Relaxed structures from a DFT study of Te on Sb's site at the Sb core of the 90° Shockley partial in AlSb (F-43m)

They can include metastable forms and reference structures, such as a clean host or a free molecule. Learned potentials proposed many of the starting structures, and made any amorphous part.

The defect in the dipole's cell (Al288Sb287Te, charge +1), relaxed in r2SCAN:
576
Lattice="21.3824 -21.4636 0.0156 23.9224 21.4636 -0.0279 0 0 17.4789" pbc="T T T"
Al 24.74 -17.423 0.009
Sb 11.949 -11.208 0.008
Sb 27.089 -11.145 0.004
Al 22.08 -10.285 0.004
Sb 22.124 -7.606 0.008
Sb 29.625 -7.607 0.007
Al 32.139 -6.753 0.023
Al 9.38 -6.686 0.008
Al 24.649 -6.7 0.007
Sb 39.523 -4.157 0
Sb 32.207 -4.088 0.04
Sb 9.29 -3.997 0.012
Sb 17.22 -4.031 0
Sb 24.776 -4.024 0.011
Al 4.187 -3.124 0.001
Al 19.789 -3.142 0.006
Al 27.302 -3.108 0.005
Sb 20.145 -0.478 0.004
Sb 27.61 -0.439 0.002
Al 1.257 0.461 0.004
Al 22.679 0.457 -0.005
Sb 23.014 3.12 0.004
Sb 30.601 3.127 0.017
Sb 15.617 3.26 -0.001
Al 25.551 4.037 0.008
Al 18.121 4.077 0.002
Sb 18.196 6.73 0.005
Sb 25.679 6.713 0.002
Sb 33.286 6.656 0.028
Al 35.843 7.536 -0.018
Al 20.701 7.61 -0.001
Al 28.215 7.606 0.008
Sb 20.729 10.276 -0.003
Sb 28.262 10.288 -0.004
Al 15.721 11.127 0.016
Al 23.233 11.181 -0.01
Al 30.796 11.175 0.004
Sb 15.698 13.784 0.046
Sb 23.199 13.856 -0.02
Sb 30.776 13.864 -0.013
Al 18.2 14.649 -0.014
Al 25.707 14.757 -0.02
Sb 3.817 -0.452 0.068
Al 8.657 0.466 0.077
Al 33.207 3.955 0.066
Al 34.725 -3.283 0.153
Al 15.103 0.67 0.288
Sb 35.112 -0.651 0.504
Al 12.715 0.672 1.448
Sb 37.8 -0.652 1.869
Sb 13.321 -3.911 2.028
Al 13.261 -6.624 2.117
Al 42.843 0.478 2.149
Sb 11.926 3.176 2.07
Al 7.056 4.096 2.141
Al 9.468 7.646 2.128
Sb 18.476 -18.329 2.17
Al 20.988 -17.42 2.183
Sb 20.861 -14.749 2.184
Sb 28.357 -14.712 2.171
Al 15.733 -13.913 2.184
Al 23.373 -13.851 2.187
Sb 15.741 -11.206 2.181
Sb 23.338 -11.178 2.187
Sb 30.827 -11.169 2.172
Al 33.348 -10.35 2.185
Al 10.692 -10.258 2.197
Al 18.281 -10.297 2.191
Al 25.847 -10.271 2.191
Sb 33.343 -7.707 2.19
Sb 18.33 -7.605 2.2
Sb 25.88 -7.601 2.192
Sb 10.71 -7.539 2.19
Al 20.874 -6.715 2.196
Al 28.394 -6.714 2.188
Sb 5.501 -3.999 2.195
Sb 21.005 -4.033 2.206
Sb 28.489 -4.04 2.189
Al 38.246 -3.279 2.155
Al 31 -3.165 2.204
Al 8.027 -3.062 2.234
Al 15.959 -3.093 2.164
Al 23.55 -3.121 2.197
Sb 23.848 -0.45 2.205
Sb 31.257 -0.488 2.156
Al 5.102 0.471 2.239
Al 19.015 0.452 2.213
Al 26.389 0.479 2.181
Sb 4.601 3.122 2.177
Sb 19.284 3.117 2.19
Sb 26.794 3.139 2.199
Al 37.148 3.851 2.157
Al 21.799 4.025 2.193
Al 29.367 4.025 2.215
Al 14.377 4.155 2.162
Sb 37.117 6.58 2.156
Sb 21.921 6.698 2.186
Sb 29.479 6.709 2.198
Sb 14.443 6.795 2.188
Al 16.962 7.605 2.189
Al 24.436 7.612 2.187
Al 32.039 7.569 2.223
Sb 16.974 10.258 2.195
Sb 24.483 10.29 2.179
Sb 32.081 10.276 2.192
Al 19.476 11.146 2.185
Al 27.003 11.193 2.18
Sb 19.446 13.811 2.182
Sb 26.984 13.875 2.169
Al 21.936 14.73 2.168
Al 29.508 14.78 2.173
Sb 21.832 17.403 2.16
Al 24.314 18.325 2.154
Sb 23.982 20.999 2.16
Al 35.839 -6.855 2.273
Sb 16.502 -0.459 2.265
Sb 34.493 3.008 2.266
Sb 35.795 -4.208 2.372
Sb 7.705 -0.385 2.405
Al 33.752 0.406 2.537
Sb 12.772 -0.415 3.984
Sb 41.517 -0.466 4.246
Al 38.92 0.442 4.155
Sb 14.507 -7.538 4.337
Al 12.151 -3.027 4.267
Al 30.084 0.456 4.318
Sb 15.55 3.125 4.326
Sb 38.552 3.098 4.323
Al 41.092 4.019 4.323
Al 10.73 4.135 4.283
Sb 10.714 6.785 4.304
Sb 25.582 17.421 4.341
Al 20.558 18.331 4.32
Sb 22.247 -18.332 4.37
Al 24.742 -17.421 4.374
Sb 17.057 -14.766 4.363
Sb 24.62 -14.754 4.373
Al 19.585 -13.866 4.369
Al 27.117 -13.853 4.371
Sb 11.957 -11.206 4.375
Sb 19.56 -11.186 4.371
Sb 27.072 -11.191 4.373
Al 14.482 -10.253 4.357
Al 22.086 -10.29 4.373
Al 29.577 -10.317 4.363
Sb 29.574 -7.667 4.372
Sb 22.13 -7.612 4.375
Al 32.096 -6.885 4.373
Al 17.071 -6.677 4.382
Al 24.65 -6.703 4.376
Al 9.456 -6.57 4.38
Sb 32.084 -4.253 4.364
Sb 39.489 -4.095 4.36
Sb 17.167 -3.984 4.396
Sb 24.776 -4.029 4.378
Sb 9.483 -3.831 4.385
Al 4.163 -3.135 4.37
Al 19.757 -3.122 4.389
Al 27.299 -3.124 4.375
Sb 3.806 -0.462 4.373
Sb 27.569 -0.451 4.37
Al 15.275 0.448 4.435
Al 1.274 0.471 4.353
Al 22.665 0.458 4.417
Sb 23.017 3.122 4.382
Sb 30.644 3.095 4.4
Sb 8.235 3.256 4.354
Al 18.057 4.011 4.37
Al 25.553 4.043 4.381
Sb 33.309 6.628 4.418
Sb 18.167 6.679 4.372
Sb 25.688 6.722 4.373
Al 35.862 7.539 4.353
Al 20.676 7.577 4.37
Al 28.223 7.626 4.375
Al 13.212 7.651 4.371
Sb 20.717 10.246 4.363
Sb 13.207 10.295 4.375
Sb 28.285 10.315 4.364
Al 15.731 11.106 4.388
Al 23.22 11.166 4.363
Al 30.823 11.223 4.365
Sb 15.72 13.751 4.415
Sb 23.191 13.841 4.353
Sb 30.839 13.93 4.353
Al 18.189 14.697 4.359
Al 25.696 14.745 4.351
Sb 20.107 -0.456 4.458
Al 33.279 3.916 4.468
Al 34.514 -3.31 4.551
Al 8.806 0.672 4.66
Sb 34.007 -0.687 5.045
Al 11.183 0.667 5.809
Sb 31.389 -0.659 6.351
Sb 37.942 -0.512 6.4
Al 42.779 0.459 6.448
Sb 11.909 3.175 6.449
Sb 18.454 -18.339 6.543
Sb 15.767 -11.164 6.54
Sb 30.829 -11.171 6.548
Al 13.259 -6.622 6.543
Sb 5.479 -4.025 6.547
Sb 13.315 -3.906 6.535
Al 30.971 -3.29 6.547
Al 38.229 -3.194 6.525
Sb 4.594 3.14 6.55
Al 14.4 4.058 6.518
Sb 14.428 6.72 6.541
Sb 37.185 6.685 6.538
Al 9.473 7.638 6.505
Sb 24.479 10.28 6.548
Al 19.471 11.133 6.542
Al 26.999 11.181 6.547
Sb 19.449 13.798 6.527
Sb 26.975 13.862 6.536
Al 21.93 14.743 6.529
Al 29.498 14.758 6.531
Sb 21.818 17.421 6.508
Al 24.306 18.338 6.517
Sb 23.965 21.014 6.495
Al 20.972 -17.432 6.555
Sb 20.852 -14.758 6.559
Sb 28.356 -14.707 6.572
Al 15.788 -13.856 6.551
Al 23.366 -13.862 6.561
Sb 23.33 -11.188 6.562
Al 10.696 -10.261 6.562
Al 18.304 -10.279 6.555
Al 25.838 -10.284 6.557
Al 33.34 -10.32 6.576
Sb 33.335 -7.673 6.584
Sb 18.349 -7.596 6.553
Sb 25.866 -7.617 6.563
Sb 10.712 -7.543 6.561
Al 35.848 -6.856 6.607
Al 20.891 -6.709 6.561
Al 28.381 -6.748 6.563
Sb 28.453 -4.084 6.566
Sb 21.025 -4.032 6.561
Al 7.999 -3.087 6.552
Al 15.928 -3.061 6.606
Al 23.571 -3.121 6.569
Sb 23.912 -0.455 6.582
Al 4.922 0.476 6.586
Al 18.832 0.45 6.639
Al 26.444 0.481 6.578
Sb 19.258 3.105 6.562
Sb 26.803 3.143 6.564
Al 21.783 4.013 6.562
Al 29.37 4.03 6.56
Al 37.267 3.996 6.552
Al 7.062 4.101 6.568
Sb 21.913 6.689 6.557
Sb 29.482 6.714 6.558
Al 16.942 7.575 6.555
Al 24.43 7.602 6.556
Al 32.035 7.593 6.572
Sb 16.971 10.23 6.565
Sb 32.08 10.292 6.551
Sb 35.817 -4.209 6.656
Sb 7.425 -0.455 6.659
Sb 34.727 3.076 6.651
Sb 16.218 -0.387 6.776
Al 35.497 0.485 6.895
Sb 11.154 -0.441 8.338
Al 11.816 -3.055 8.63
Al 39.151 0.426 8.572
Al 10.74 4.12 8.643
Sb 22.238 -18.336 8.744
Sb 17.061 -14.759 8.742
Sb 24.625 -14.75 8.748
Al 19.587 -13.857 8.747
Al 27.112 -13.807 8.744
Sb 19.561 -11.175 8.747
Sb 27.088 -11.146 8.745
Al 14.495 -10.279 8.732
Al 22.087 -10.279 8.748
Al 29.6 -10.269 8.734
Sb 14.542 -7.58 8.708
Sb 29.627 -7.605 8.749
Al 9.382 -6.686 8.748
Al 17.097 -6.705 8.744
Sb 39.499 -4.14 8.675
Sb 17.228 -4.025 8.745
Al 4.184 -3.121 8.74
Sb 41.667 -0.477 8.668
Sb 27.776 -0.448 8.69
Al 1.242 0.461 8.742
Al 30.382 0.456 8.683
Sb 8.294 3.14 8.725
Sb 23.017 3.12 8.747
Sb 30.688 3.12 8.714
Sb 38.571 3.067 8.731
Sb 15.614 3.261 8.741
Al 25.556 4.035 8.748
Al 41.092 4.023 8.717
Al 18.117 4.081 8.744
Sb 18.193 6.732 8.746
Sb 25.681 6.712 8.742
Sb 33.316 6.66 8.744
Sb 10.705 6.769 8.688
Al 13.212 7.619 8.725
Al 20.697 7.614 8.738
Al 28.217 7.602 8.743
Al 35.869 7.555 8.731
Sb 13.207 10.269 8.736
Sb 20.726 10.278 8.733
Sb 28.264 10.286 8.734
Al 15.725 11.101 8.748
Al 23.229 11.186 8.729
Al 30.796 11.179 8.736
Sb 23.196 13.861 8.717
Sb 30.776 13.867 8.724
Al 18.194 14.664 8.703
Al 25.704 14.761 8.719
Sb 25.594 17.439 8.704
Al 20.563 18.308 8.694
Al 24.735 -17.423 8.751
Sb 11.959 -11.194 8.753
Sb 22.133 -7.6 8.752
Al 24.659 -6.695 8.753
Al 32.141 -6.741 8.767
Sb 32.203 -4.07 8.768
Sb 9.29 -3.997 8.753
Sb 24.796 -4.016 8.757
Al 19.798 -3.136 8.755
Al 27.33 -3.108 8.758
Sb 3.806 -0.451 8.808
Sb 20.162 -0.473 8.757
Al 8.658 0.467 8.817
Al 22.703 0.455 8.76
Al 33.297 3.957 8.786
Sb 15.71 13.749 8.767
Al 34.735 -3.286 8.89
Al 15.1 0.671 9.03
Sb 35.259 -0.67 9.3
Al 12.712 0.672 10.189
Sb 37.903 -0.697 10.641
Sb 13.321 -3.909 10.769
Sb 11.924 3.176 10.81
Sb 18.467 -18.336 10.926
Al 20.98 -17.423 10.932
Sb 20.86 -14.751 10.93
Sb 28.357 -14.708 10.914
Al 15.739 -13.911 10.928
Al 23.372 -13.849 10.931
Sb 15.747 -11.203 10.925
Sb 23.344 -11.174 10.931
Sb 30.825 -11.161 10.918
Al 10.695 -10.257 10.941
Al 18.286 -10.293 10.934
Al 25.853 -10.262 10.935
Al 33.339 -10.328 10.934
Sb 33.332 -7.68 10.947
Sb 18.338 -7.601 10.943
Sb 25.896 -7.591 10.936
Sb 10.711 -7.538 10.932
Al 20.884 -6.708 10.94
Al 28.411 -6.695 10.935
Al 13.262 -6.622 10.86
Sb 5.498 -3.999 10.933
Sb 21.027 -4.026 10.95
Sb 28.53 -4.022 10.942
Al 38.267 -3.336 10.873
Al 15.959 -3.092 10.906
Al 23.579 -3.113 10.945
Sb 31.397 -0.478 10.944
Sb 23.95 -0.448 10.937
Al 26.537 0.457 10.912
Al 42.806 0.466 10.875
Sb 4.601 3.124 10.918
Sb 19.283 3.122 10.931
Sb 26.824 3.129 10.919
Al 37.146 3.848 10.919
Al 21.799 4.03 10.931
Al 29.398 4.001 10.92
Al 7.055 4.099 10.882
Al 14.375 4.156 10.902
Sb 37.128 6.58 10.91
Sb 21.92 6.703 10.924
Sb 29.493 6.692 10.918
Sb 14.442 6.795 10.93
Al 16.961 7.606 10.932
Al 24.435 7.614 10.924
Al 32.044 7.577 10.935
Al 9.466 7.652 10.871
Sb 16.973 10.258 10.939
Sb 24.482 10.292 10.916
Sb 32.083 10.281 10.919
Al 19.473 11.15 10.917
Al 27.003 11.193 10.916
Sb 19.441 13.814 10.902
Sb 26.982 13.876 10.907
Al 21.93 14.735 10.902
Al 29.507 14.779 10.912
Sb 21.821 17.408 10.88
Al 24.304 18.328 10.886
Sb 23.957 21.001 10.894
Al 35.851 -6.9 10.986
Al 8.024 -3.062 10.973
Al 31.051 -3.143 10.965
Sb 16.5 -0.458 11.005
Al 5.097 0.472 10.977
Al 19.012 0.456 10.953
Sb 34.498 3.055 11.009
Sb 35.828 -4.277 11.068
Sb 7.702 -0.385 11.143
Al 33.888 0.435 11.268
Sb 12.768 -0.415 12.724
Al 12.147 -3.028 13.007
Sb 41.533 -0.479 13.01
Al 38.914 0.344 12.958
Al 10.73 4.138 13.023
Sb 10.714 6.788 13.043
Sb 22.253 -18.331 13.111
Al 24.747 -17.413 13.115
Sb 17.037 -14.801 13.109
Sb 24.629 -14.744 13.114
Al 19.568 -13.882 13.113
Al 27.126 -13.833 13.113
Sb 11.958 -11.211 13.12
Sb 19.556 -11.198 13.113
Sb 27.093 -11.165 13.115
Al 14.48 -10.257 13.1
Al 22.084 -10.291 13.115
Al 29.597 -10.27 13.107
Sb 22.14 -7.611 13.117
Sb 29.622 -7.607 13.12
Sb 14.508 -7.541 13.078
Al 32.134 -6.752 13.132
Al 17.071 -6.678 13.122
Al 24.664 -6.693 13.12
Al 9.454 -6.57 13.12
Sb 32.205 -4.094 13.146
Sb 39.521 -4.131 13.08
Sb 17.17 -3.984 13.134
Sb 24.812 -4.017 13.124
Sb 9.48 -3.832 13.123
Al 4.157 -3.136 13.108
Al 19.761 -3.12 13.123
Al 27.345 -3.103 13.134
Sb 3.799 -0.463 13.109
Sb 27.706 -0.439 13.138
Al 1.264 0.469 13.086
Al 22.693 0.455 13.125
Sb 38.505 3.006 13.098
Sb 15.551 3.125 13.064
Sb 23.027 3.122 13.11
Sb 30.633 3.124 13.136
Sb 8.236 3.257 13.093
Al 18.057 4.016 13.11
Al 25.568 4.035 13.104
Al 41.048 3.975 13.08
Sb 18.167 6.685 13.116
Sb 25.694 6.716 13.102
Sb 33.294 6.673 13.141
Al 35.857 7.533 13.099
Al 20.676 7.583 13.108
Al 28.231 7.616 13.099
Al 13.211 7.656 13.11
Sb 13.207 10.3 13.112
Sb 20.714 10.253 13.101
Sb 28.286 10.307 13.095
Al 15.731 11.111 13.133
Al 23.218 11.168 13.101
Al 30.823 11.218 13.101
Sb 23.186 13.843 13.089
Sb 30.837 13.926 13.09
Al 18.196 14.669 13.096
Al 25.693 14.746 13.088
Sb 25.575 17.422 13.075
Al 20.577 18.322 13.061
Al 34.68 -3.165 13.208
Sb 20.126 -0.455 13.182
Al 15.271 0.45 13.173
Al 30.269 0.46 13.168
Al 33.229 3.98 13.189
Sb 15.716 13.754 13.16
Sb 35.206 -0.582 13.283
Al 8.804 0.672 13.397
Al 11.183 0.668 14.551
Al 42.798 0.451 15.196
Sb 11.91 3.175 15.188
Al 9.478 7.648 15.242
Sb 23.98 21.011 15.242
Sb 18.457 -18.349 15.284
Al 20.973 -17.433 15.293
Sb 20.854 -14.758 15.298
Sb 28.361 -14.701 15.31
Al 15.735 -13.915 15.289
Al 23.369 -13.854 15.3
Sb 15.744 -11.208 15.278
Sb 23.341 -11.178 15.301
Sb 30.837 -11.158 15.286
Al 10.692 -10.261 15.3
Al 18.283 -10.303 15.293
Al 25.851 -10.261 15.296
Al 33.346 -10.298 15.309
Sb 18.339 -7.615 15.29
Sb 25.897 -7.588 15.304
Sb 33.35 -7.648 15.317
Sb 10.709 -7.543 15.3
Al 20.882 -6.718 15.296
Al 28.414 -6.689 15.305
Al 13.257 -6.623 15.281
Sb 5.476 -4.029 15.284
Sb 21.02 -4.039 15.294
Sb 28.543 -4.014 15.321
Sb 13.314 -3.907 15.273
Al 38.322 -3.292 15.287
Al 7.996 -3.089 15.291
Al 15.926 -3.061 15.341
Al 23.566 -3.124 15.298
Al 31.068 -3.122 15.329
Te 38.021 -0.633 15.274
Sb 23.905 -0.457 15.301
Al 4.921 0.477 15.32
Al 26.435 0.479 15.288
Sb 4.599 3.142 15.287
Sb 19.263 3.105 15.296
Sb 26.793 3.143 15.3
Al 37.137 3.848 15.292
Al 21.79 4.013 15.293
Al 29.354 4.042 15.306
Al 7.067 4.106 15.306
Al 14.402 4.058 15.256
Sb 37.126 6.578 15.281
Sb 14.431 6.719 15.276
Sb 21.916 6.69 15.292
Sb 29.474 6.722 15.297
Al 16.942 7.583 15.3
Al 24.435 7.599 15.288
Al 32.026 7.597 15.318
Sb 16.968 10.24 15.315
Sb 24.479 10.278 15.283
Sb 32.075 10.295 15.294
Al 19.472 11.132 15.287
Al 27.001 11.176 15.281
Sb 19.448 13.795 15.277
Sb 26.974 13.858 15.271
Al 21.932 14.735 15.273
Al 29.498 14.754 15.27
Sb 21.823 17.412 15.254
Al 24.309 18.333 15.261
Al 35.858 -6.81 15.35
Sb 35.844 -4.162 15.384
Sb 7.425 -0.455 15.397
Sb 31.507 -0.468 15.374
Al 18.835 0.45 15.36
Sb 34.51 3.027 15.383
Sb 16.22 -0.387 15.509
Al 34.134 0.349 15.499
Sb 11.153 -0.441 17.078
Sb 14.536 -7.59 17.443
Al 11.815 -3.056 17.368
Sb 41.719 -0.489 17.432
Al 39.217 0.404 17.386
Al 30.147 0.475 17.44
Sb 38.556 3.028 17.447
Al 41.076 4.012 17.443
Al 10.742 4.12 17.381
Sb 10.708 6.77 17.423
Sb 25.598 17.435 17.446
Sb 22.245 -18.337 17.478
Sb 17.047 -14.771 17.476
Sb 24.628 -14.749 17.484
Al 19.577 -13.865 17.482
Al 27.114 -13.806 17.481
Sb 19.553 -11.183 17.483
Al 14.485 -10.291 17.466
Al 29.601 -10.27 17.47
Al 17.09 -6.713 17.479
Sb 8.296 3.14 17.464
Al 13.216 7.618 17.458
Sb 13.212 10.267 17.462
Al 20.585 18.295 17.453
